First-principles data

compound, symmetry, theory, remark, formation energy [eV per atom], observed
SnNbS3Se, "P3m1, trigonal", LDA, -, -0.73, -
BaGa4Zn3, "P4/mmm, tetragonal", r²SCAN+SOC, -, -0.25, -
HfNbP2, R3m, optPBE-vdW, -, -1.02, -
Sc4LiCu, Cmmm, PBEsol, -, 0.01, -
Zr3PtAl3Si2, "P-62m, hexagonal", vdW-DF3-opt1, -, -0.81, -
VWMo2S6Se2, "P1, triclinic", HSE06+D3(BJ), -, -0.96, -
RhAuSn2, P-3m1, rMS-RPBEl, doubtful: it includes the strain energy of another functional's geometry, -0.40, -
LaPtAsF, P4/nmm, PET-MAD-S 1.6 (machine-learned potential), doubtful: it relaxed to a cell whose proportions differ from the given one's by over 8%, -2.20, -
BeLiAgGeS4, "I-4, tetragonal", LDA, -, -0.75, -
Pb3SiO6, "R-3, rhombohedral", PBEsol, -, -1.44, -
Na2Al2STeSe2, C2, PBEsol, -, -0.96, -
MgS2, "Pa-3, cubic", BLYP, -, -0.99, -
RhNiSi2, "P4mm, tetragonal", rMS-RPBEl, doubtful: it includes the strain energy of another functional's geometry, -0.59, -
B5As2Sb3, "Imm2, orthorhombic", LDA, -, 0.25, -
Ti4P5, "I4/m, tetragonal", r²SCAN+SOC, -, -1.03, -
Au2In2TeSe3, "C2, monoclinic", HSE06, -, -0.38, -
TiMo4Al3, "I4/mmm, tetragonal", r2SCAN, -, -0.14, -
CaHOBr, "P63mc, hexagonal", HSE06, -, -2.12, -
Ti4N, Cmmm, r2SCAN, -, -0.86, -
Na2InGaH4, Amm2, PET-OMAD-S+D3(BJ) (machine-learned potential), -, -0.10, -
Cd4ZnSeTe4, "R3m, rhombohedral", AM05, doubtful: it includes the strain energy of another functional's geometry, -0.37, -
NiPtSb2, "P-3m1, trigonal", SevenNet-0 (machine-learned potential), -, -0.39, -
MnIn2, "P4/mmm, tetragonal", LDA, -, 0.11, -
Ta4Nb2Mo3W3, "I4/mmm, tetragonal", HSE06, -, -0.13, -
Mg2BeSe3, "Cc, monoclinic", HSE06, -, -1.21, -
Zn2CdS2Se, "Cmc21, orthorhombic", PBEsol, -, -0.72, -
LiScSTe, Cc, LDA, doubtful: it includes the strain energy of another functional's geometry, -1.30, -
AlPt, Pmma, WC, doubtful: it includes the strain energy of another functional's geometry, -0.95, "AlPt (P213): formation enthalpy = -47.95 kcal/mol, or -1.04 eV/atom (298 K)"
SrMg3Cu2, "P6/mmm, hexagonal", TPSS, doubtful: it includes the strain energy of another functional's geometry, 0.00, -
Mo2PtNi, "P4/mmm, tetragonal", RPA@r²SCAN, -, -0.12, -
NaBeAs, P-6m2, mBEEF, -, -0.50, -
antifluorite Mg2C, -, RPA@r²SCAN, -, 0.08, -